OH-terminated α-cristobalite SiO<sub>2</sub>(101) with 4.9 single Si-OH groups per nm², band of the Hf-H stretch of HfH bonded to two Cl and two O (one mode per cell) at the reacting site after the step O-HfCl3* + H2 → O-HfHCl2* + HCl (earlier: HfCl4 binds at O-H and loses Cl as HCl), cell area 1.6 nm² by HSE06-D3(BJ) (remark: such values missed their lab check in r2SCAN+rVV10; the product may have lower forms) => harmonic vibrational frequency 1693 cm^-1